{"compound": "reaction Ru(CH2CHCHCH2)(PhEt)(g) + 4 NH3(g) → Ru(s) + PhEt(g) + 4 HCN(g) + 7 H2(g)", "system": "PhEt: ethylbenzene", "method": "RPBE//rev-vdW-DF2", "remark": "this method missed its lab check, putting depositions too far uphill", "ΔE_rxn (electronic) [eV]": 6.66, "ΔrG at 200 °C, pi = 1 bar for every gas [eV]": 0.51, "ΔrG at 300 °C, pi = 1 bar for every gas [eV]": -0.45, "ΔrG at 400 °C, pi = 1 bar for every gas [eV]": -1.42}
{"compound": "the reaction MoH2Cp2(g) + 5 HCHO(g) → Mo(s) + 5 C2H2(g) + 5 CO(g) + 6 H2(g)", "method": "r2SCAN+rVV10//rev-vdW-DF2", "remark": "this method missed its lab check, putting depositions too far uphill", "ΔE_rxn (electronic) [eV]": 13.68, "ΔrG at 200 °C, pi = 1 bar for every gas [eV]": 5.41, "ΔrG at 300 °C, pi = 1 bar for every gas [eV]": 3.96, "ΔrG at 400 °C, pi = 1 bar for every gas [eV]": 2.50}
{"compound": "reaction 1/2 [RhCl3]2(g) + 3/2 SiH4(g) → Rh(s) + 3/2 SiCl2(g) + 3 H2(g)", "method": "rev-vdW-DF2", "remark": "this method missed its lab check, putting depositions too far uphill", "ΔE_rxn (electronic) [eV]": -2.00, "ΔrG at 200 °C, pi = 1 bar for every gas [eV]": -3.63, "ΔrG at 300 °C, pi = 1 bar for every gas [eV]": -3.93, "ΔrG at 400 °C, pi = 1 bar for every gas [eV]": -4.24}
{"compound": "reaction Ir(CH2CHCHCH2)Cp(g) + 1/2 H2(g) → Ir(s) + CpH(g) + CH2CHCHCH2(g)", "method": "rev-vdW-DF2", "remark": "this method missed its lab check, putting depositions too far uphill", "ΔE_rxn (electronic) [eV]": -0.63, "ΔrG at 200 °C, pi = 1 bar for every gas [eV]": -1.19, "ΔrG at 300 °C, pi = 1 bar for every gas [eV]": -1.31, "ΔrG at 400 °C, pi = 1 bar for every gas [eV]": -1.43}
{"compound": "reaction Mo((CH3)3CN)2(N(CH3)2)2(g) + 2 SiH4(g) → MoSi2(s) + 2 CH3C(CH2)CH3(g) + 2 CH3NCH2(g) + 6 H2(g) + N2(g)", "method": "RPBE//rev-vdW-DF2", "remark": "this method missed its lab check, putting depositions too far uphill", "ΔE_rxn (electronic) [eV]": 1.22, "ΔrG at 200 °C, pi = 1 bar for every gas [eV]": -4.77, "ΔrG at 300 °C, pi = 1 bar for every gas [eV]": -5.84, "ΔrG at 400 °C, pi = 1 bar for every gas [eV]": -6.92}
{"compound": "the reaction Co(iPr-dad)2(g) + 2 SiH3N(CH3)2(g) → CoSi2(s) + 2 HN(CH3)2(g) + 10/3 CH3CCH(g) + 2 CH3CN(g) + C2H4(g) + 19/3 H2(g) + N2(g)", "system": "iPr-dad: 1,4-diisopropyl-1,4-diazabutadiene", "method": "rev-vdW-DF2", "remark": "this method missed its lab check, putting depositions too far uphill", "ΔE_rxn (electronic) [eV]": 9.69, "ΔrG at 200 °C, pi = 1 bar for every gas [eV]": -0.75, "ΔrG at 300 °C, pi = 1 bar for every gas [eV]": -2.62, "ΔrG at 400 °C, pi = 1 bar for every gas [eV]": -4.48}
{"compound": "the reaction TiBr4(g) + Si2Cl6(g) + 5 H2(g) → TiSi2(s) + 4 HBr(g) + 6 HCl(g)", "method": "rev-vdW-DF2", "remark": "this method missed its lab check, putting depositions too far uphill", "ΔE_rxn (electronic) [eV]": 7.55, "ΔrG at 200 °C, pi = 1 bar for every gas [eV]": 5.35, "ΔrG at 300 °C, pi = 1 bar for every gas [eV]": 4.90, "ΔrG at 400 °C, pi = 1 bar for every gas [eV]": 4.47}